DFT results

Sc5VN6 (C2/m)
functional: r²SCAN
occupation n_3d per Sc atom: 1.4
centroid of the occupied Sc 3d PDOS (EF = 0): -3.45 eV
occupation n_3d per V atom: 3.3
centroid of the occupied V 3d PDOS (EF = 0): -2.50 eV
occupation n_2p per N atom: 4.3
centroid of the occupied N 2p PDOS (EF = 0): -3.49 eV

Rb6TeI2Br2 (C2/m)
functional: r²SCAN+rVV10
occupation n_5p per I atom: 5.7
centre of gravity of the occupied I 5p states with respect to the top of the valence band: -2.32 eV
occupation n_4p per Br atom: 5.8
centre of gravity of the occupied Br 4p states with respect to the top of the valence band: -2.85 eV

Er2Te4O11 (C2/c)
functional: r²SCAN
occupation n_5d per Er atom: 1.2
centre of gravity of the occupied Er 5d states with respect to the top of the valence band: -3.41 eV
occupation n_5s per Te atom: 1.3
centre of gravity of the occupied Te 5s states with respect to the top of the valence band: -8.10 eV
occupation n_5p per Te atom: 1.9
centre of gravity of the occupied Te 5p states with respect to the top of the valence band: -4.33 eV

MgLa5S8 (I-4)
functional: r²SCAN
occupation n_5d per La atom: 1.8
occupation n_4f per La atom: 0.2
centroid of the occupied La 4f PDOS (EF = 0): -3.54 eV
occupation n_3p per S atom: 4.7
centroid of the occupied S 3p PDOS (EF = 0): -4.40 eV